First-principles data

| crystal | space group | functional | remark | maximum zone-center phonon frequency (no LO-TO splitting) [cm^-1] |
|---|---|---|---|---|
| C18H10Te2 | P21/c | r2SCAN+D3(BJ) | without LO-TO splitting | 3203 |
| rhombohedral GeSi8C | R3m, rhombohedral | GGA-PBEsol | without LO-TO splitting | 720 |
| trigonal ZnBa2O3 | P-3m1, trigonal | GGA-PBEsol | without LO-TO splitting | 428 |
| triclinic Hg2SnGeBi3P | P1, triclinic | PET-MAD-S 1.6 (machine-learned potential) | without LO-TO splitting | 314 |
| cubic Ir3Ti5 | Im-3m, cubic | PET-OMat-S (machine-learned potential) | without LO-TO splitting | 286 |
| tetragonal AgFe2Ti3 | P4/mmm, tetragonal | PET-OMat-S (machine-learned potential) | without LO-TO splitting | 313 |
| cubic Ga2Fe6N | Fm-3m, cubic | HSE06 hybrid DFT | doubtful; without LO-TO splitting | 395 |
| Nb2Ag | P4/nmm | GGA-PBEsol | without LO-TO splitting | 228 |